First-principles data

Compound; Theory; Remark; Result
reaction NiCl2(OH2)(g) → NiCl2(g) + H2O(g); ωB97M-V//ωB97X-D3(BJ); not checked against measurements; bond dissociation energy at 0 K 0.76 eV
CuI* on Cu(111); detailed balance with unit sticking on rev-vdW-DF2; this method missed its lab check on binding energies; "log₁₀ of the desorption rate coefficient in s⁻¹ at 200 °C -11.3; log₁₀ of the desorption rate coefficient in s⁻¹ at 300 °C -6.6; log₁₀ of the desorption rate coefficient in s⁻¹ at 400 °C -3.3"